crystal; system; theory; remark; vacuum work function [eV]
SnSeTe; 2D sheet; SCAN; -; 5.52
CrAsS4; 2D sheet, fixed CrPS4 cell; DFT-LDA; -; 5.48
TaMoS2Se2; 2D sheet, uniaxial ε = +4% along the shortest lattice translation; r²SCAN+rVV10; doubtful; 6.02
ZrReS4; 2D sheet; DFT (r2SCAN); -; 6.01
H2CoO2; 2D sheet, collinear up-up-down state; mBEEF; -; 2.28
WMo2ReS8; 2D sheet, ε = +2% along the shortest lattice translation, zero transverse strain; DFT-LDA; -; 4.45
HfTaS2Se2; 2D sheet, biaxial strain ε∥ = +1.2%; DFT (PBEsol); -; 5.04
TaSSe; 2D sheet, uniaxial ε = +1% along the shortest lattice translation; DFT (r2SCAN); doubtful; 5.86
WReSe4; 2D sheet; rev-vdW-DF2; -; 4.36
TiSSe; 2D sheet; DFT (r2SCAN); -; 5.53
MoReS4; 2D sheet, biaxial strain ε∥ = +3%; DFT (PBEsol); -; 4.45